First-principles data

With r2SCAN, we obtain for YZnGe (P63/mmc) a volume of 20.1 Å³/atom.

With r2SCAN, we obtain for rhombohedral Mg₃CrO₆ (#148) a volume of 10.1 Å³/atom.

With r2SCAN+U, we obtain for triclinic TiV₂O₄ (#2) a volume of 10.7 Å³/atom.

Calculations on orthorhombic CdAlAsSe (#31) with r2SCAN yield a volume of 25.4 Å³/atom.

Calculations on monoclinic YBiO₄ (#13) with r2SCAN yield a volume of 13.2 Å³/atom.

Calculations on HfTa2N (P4/nmm) with r2SCAN yield a volume of 15.1 Å³/atom.

Calculations on AuInI4 (I-4) with r2SCAN+rVV10 yield a volume of 38.9 Å³/atom.

Calculations on tetragonal Ba₈Y₄CuMo₃O₂₄ (#139) with r2SCAN+U+rVV10 yield a volume of 14.8 Å³/atom.

With r2SCAN, we obtain for tetragonal Hf₃Pt₄Sb₄ (#121) a volume of 22.9 Å³/atom.

With r2SCAN+rVV10, we obtain for tetragonal AgCuZnGeTe₄ (#82) a volume of 28.3 Å³/atom.

Calculations on Tc3Pt (P63/mmc) with r2SCAN yield a volume of 14.3 Å³/atom.

With r2SCAN, we obtain for zinc-blende GaSb (F-43m) a volume of 28.8 Å³/atom.

Calculations on monoclinic CoPO₄ (#9) with r2SCAN+U+rVV10 yield a volume of 14.8 Å³/atom.

With r2SCAN, we obtain for cubic Ti₈CN₇ (#225) a volume of 9.6 Å³/atom.

With r2SCAN+rVV10, we obtain for AgInTeSe (Cc) a volume of 30.4 Å³/atom.

With r2SCAN, we obtain for La4IrO7 (C2/m) a volume of 15.5 Å³/atom.